Calculated properties

| compound | symmetry | system | theory | step in an electron's potential energy across the fault (going towards the cation face) [eV] |
|---|---|---|---|---|
| cubic aluminum arsenide | F-43m, No. 216 | intrinsic stacking fault on (111), εzz = −3% (z ∥ plane normal), enthalpy at the corresponding fixed σzz | LDA on r2SCAN geometries | 0.064 |
| cubic indium phosphide | F-43m, No. 216 | coherent twin boundary on (111), rotational twin | HSE06 on r2SCAN geometries | 0.018 |
| GaSb | F-43m | inclusion of four hexagonally stacked layers on (111), both faces together | HSE06 on r2SCAN geometries | -0.031 |
| ZnO | P63mc | I1 stacking fault on (0001), under 3% tensile strain along the plane's normal, counting the work against that constant stress | PBEsol on r2SCAN geometries | -0.050 |
| cubic silicon carbide | F-43m, No. 216 | extrinsic stacking fault on (111) | HSE06 on r2SCAN geometries | 0.257 |
| cubic aluminum antimonide | F-43m, No. 216 | intrinsic stacking fault on (111), ε∥ = +2% (biaxial, in-plane, tension positive) | LDA on r2SCAN geometries | 0.015 |
| ZnS | P63mc | inclusion of four cubically stacked layers on (0001), both faces together | HSE06 on r2SCAN geometries | -0.057 |
| hexagonal beryllium oxide | P6_3mc, No. 186 | I1 stacking fault on (0001) | LDA on r2SCAN geometries | -0.134 |
| cubic gallium nitride | F-43m, No. 216 | twin lamella three spacings thick on (111), both boundaries taken together | HSE06 on r2SCAN geometries | 0.191 |
| hexagonal aluminum nitride | P6_3mc, No. 186 | I1 stacking fault on (0001), in-plane biaxial strain of −2% (negative = compressive) | LDA on r2SCAN geometries | -0.224 |
| cubic gallium phosphide | F-43m, No. 216 | inclusion of four hexagonally stacked layers on (111), both boundaries taken together | HSE06 on r2SCAN geometries | 0.002 |
| hexagonal indium arsenide | P6_3mc, No. 186 | I1 stacking fault on (0001) | LDA on r2SCAN geometries | -0.006 |
| InN | P63mc | I2 stacking fault on (0001) | PBEsol on r2SCAN geometries | -0.165 |
| cubic cadmium selenide | F-43m, No. 216 | twin lamella three spacings thick on (111), both boundaries taken together | HSE06 on r2SCAN geometries | 0.056 |
| cubic beryllium selenide | F-43m, No. 216 | coherent twin boundary on (111), rotational twin | PBEsol on r2SCAN geometries | -0.007 |
| cubic gallium arsenide | F-43m, No. 216 | intrinsic stacking fault on (111), in-plane biaxial strain of −2% (negative = compressive) | LDA on r2SCAN geometries | -0.017 |
| InSb | F-43m | intrinsic stacking fault on (111), under 3% tensile strain along the plane's normal, counting the work against that constant stress | PBEsol on r2SCAN geometries | -0.008 |
| cubic boron arsenide | F-43m, No. 216 | intrinsic stacking fault on (111), ε∥ = +2% (biaxial, in-plane, tension positive) | HSE06 on r2SCAN geometries | -0.080 |
| cubic zinc selenide | F-43m, No. 216 | coherent twin boundary on (111), twinned by rotation, not reflection, normal strain −3%, stress held constant and its work counted | LDA on r2SCAN geometries | 0.002 |
| cubic cadmium telluride | F-43m, No. 216 | intrinsic stacking fault on (111), stretched by 3% perpendicular to the plane, with the work term for that constant stress included | PBEsol on r2SCAN geometries | 0.003 |
| hexagonal boron nitride | P6_3mc, No. 186 | extrinsic stacking fault on (0001) | PBEsol on r2SCAN geometries | -0.124 |
| cubic boron phosphide | F-43m, No. 216 | extrinsic stacking fault on (111) | HSE06 on r2SCAN geometries | -0.098 |
| cubic zinc telluride | F-43m, No. 216 | intrinsic stacking fault on (111), in-plane biaxial strain of −2% (negative = compressive) | HSE06 on r2SCAN geometries | -0.020 |